{"formula": "La3AuGa3Ge2", "sg": "P-62m, hexagonal", "xc": "r2SCAN", "electronic DOS in a window of about ±0.2 eV centered on the Fermi energy [states/eV per atom]": 0.486}
{"formula": "WRhPt", "sg": "Imm2, orthorhombic", "case": "(100) slab, 4.1 Å film", "xc": "HSE06", "electronic DOS in a window of about ±0.2 eV centered on the Fermi energy [states/eV per atom]": 0.428}
{"formula": "SrLa2Sn2", "sg": "P4/mbm", "case": "(100) surface, 9.0 Å film", "xc": "LDA", "electronic DOS in a window of about ±0.2 eV centered on the Fermi energy [states/eV per atom]": 1.089}
{"formula": "ordered Ba0.75Sr0.25", "sg": "Cmcm, orthorhombic", "case": "(001) slab, 10.3 Å film", "xc": "HSE12s", "electronic DOS in a window of about ±0.2 eV centered on the Fermi energy [states/eV per atom]": 1.139}